Task: estimate the optB86b-vdW on r²SCAN geometries result for the point defect Cu_{Si} in TaSi2 (space group P6_222, no. 180) (remark: not checked against measurements).
Answer: E_sol(Cu), μ_Cu = E_bulk(Cu), μ_Si = E_bulk(Si) 0.72 eV